Computed values

- freestanding (111)-oriented Hf0.5Zr0.5O2 thin film 6 cation layers thick, cut from the ferroelectric orthorhombic Pca2_1 phase, polar axis c, Hf and Zr in alternate planes, with 1 × (OH⁻ added on the positive face and H⁺ added on the negative face), doped with 2 La for Hf and 1 O vacancy per 45 Å² cell, dopants in the middle layers: r2SCAN+rVV10 (remark: not checked against measurements; the doped film is only metastable) effective coordination number averaged over La sites 7.85, average La–ligand distance in the first coordination shell 2.452 Å, average net Bader charge per La atom 2.14 e, d_min(La–La) 3.53 Å, closest La-to-O-vacancy distance 3.43 Å, bond-vector change averaged over bonds far from the dopants 0.10 Å